Computed values

compound; space group; system; theory; remark; result
F occupying the oxygen site in amorphous 1:1:4 In-Ga-Zn oxide; -; O site, d(O–Ga) = 1.85, 1.85 Å and d(O–Zn) = 1.92 Å in the pristine structure, EF = E_CBM, chemical potentials from ½F2 and ½O2; DD-PBE0; "a learned potential made the glass; not checked against measurements; one site in one model; the ion has left its site, so it's more like an interstitial near a neutral vacancy; includes a lasting rearrangement of the glass"; defect formation energy, q = -1 0.36 eV
gas-phase reaction MoH2Cp2 + Si(NH2)4 → MoH(NH2)Cp2 + SiH(NH2)3; -; "second reactant: a molecular model of an amino group; surface modeled: silicon nitride"; transition-state theory with Eckart tunneling on ωB97M-V//ωB97X-D3(BJ); not checked against measurements; "log10 of the reaction efficiency k/k_coll at 100 °C in the high-pressure limit -38.4; log10 of the reaction efficiency k/k_coll at 200 °C in the high-pressure limit -31.7; log10 of the reaction efficiency k/k_coll at 300 °C in the high-pressure limit -27.3; log10 of the reaction efficiency k/k_coll at 400 °C in the high-pressure limit -24.2"
Al(CH3)* dissociation into Al* and CH3* on Co(0001); -; -; harmonic transition-state theory on rev-vdW-DF2; this method missed its lab check on barriers; "lg(k_fwd/s⁻¹) at 200 °C -0.6; lg(k_fwd/s⁻¹) at 300 °C 1.5; lg(k_fwd/s⁻¹) at 400 °C 3.0; log10(k_rev/s⁻¹) at 300 °C, per site at unit coverages 7.1"
quartz (SiO2); P3_221; magnesium atom occupying a silicon lattice site, charge state -2, C2 symmetry; r2SCAN meta-GGA; -; "mean Mg–O distance (defect Mg to 4 O neighbours) 1.888 Å; total spin magnetic moment 0 μB"
shorted metal-ferroelectric-metal structure of Pca2_1 Hf0.5Zr0.5O2(001) with W(110) as top and bottom electrodes; -; 8 cation planes thick, ordered alloy, bcc W strained to fit the film, abrupt single-domain model, polarization counted from cubic fluorite, with 1/2 F added for each outermost cation at its top interface, polarized away from the top interface, planes counted from the interface that the polarization points away from; r²SCAN+rVV10; not checked against measurements; "layer-projected DOS at the Fermi energy, cation layer 1 0.054 per eV per cation; layer-projected DOS at the Fermi energy, cation layer 2 0.0026 per eV per cation; layer-projected DOS at the Fermi energy, cation layer 3 0.00018 per eV per cation; layer-projected DOS at the Fermi energy, cation layer 4 1.5e-05 per eV per cation; layer-projected DOS at the Fermi energy, cation layer 5 4.9e-05 per eV per cation; layer-projected DOS at the Fermi energy, cation layer 6 0.00057 per eV per cation"
amorphous form of InGaZnO4; -; "O atom (bonded to 2 In and 2 Zn; 3.11 Å from the defect) at an O vacancy holding two H (charge 0; as two H on metals; the missing O was bonded to 3 In and 1 Zn; nearest metals Zn at 1.9 Å, In at 2.2 Å, In at 2.2 Å, In at 2.3 Å and Zn at 3.0 Å)"; LAK on r²SCAN geometries; "such values missed their lab check; a learned potential made the glass; the sign means little, as η is near 1"; ¹⁷O NMR quadrupolar coupling parameter C_Q -1.65 MHz
amorphous InGaO_x (In/Ga = 1/2); -; "Ga atom (bonded to 5 O; 2.41 Å from the defect) at interstitial H (charge -1; as a hydroxyl; nearest metals Ga at 2.4 Å, In at 2.5 Å, In at 2.8 Å, Ga at 2.9 Å and Ga at 3.0 Å)"; r2SCAN meta-GGA; "not checked against measurements; a learned potential made the glass; it may ionize in a larger cell; metals trap two of the electrons, and in HSE06 such forms are almost never as stable as charge +1; without the cell's charged background, about 0.2 eV higher per unit of positive charge; with the core hole its sign may differ"; "Ga 1s XPS binding energy shift (initial-state approximation) referenced to the mean of all Ga sites in the defect-free film 0.09 eV; ΔEB(Ga 1s, initial state) with respect to the same site in the defect-free cell -0.02 eV"
CoSi; P2_13; free-standing 0.66 nm thick (100) film, 12 at. layers, each face Co/Si-term. and cut 0.87 Å above next Co/Si layer, ordered F(ads) on top face, 5.2 at./nm², T = 300 K, I ∥ lower-conductance in-plane <100>; RPBE on rescaled r²SCAN geometries; "not checked against measurements; functionals differ widely on its moments"; "ballistic conductance per width G/W at -0.2 eV relative to the Fermi level 2.23 G₀/nm; ballistic conductance per width G/W at -0.1 eV relative to the Fermi level 1.70 G₀/nm; ballistic conductance per width G/W at +0.1 eV relative to the Fermi level 2.62 G₀/nm; ballistic conductance per width G/W at +0.2 eV relative to the Fermi level 2.99 G₀/nm"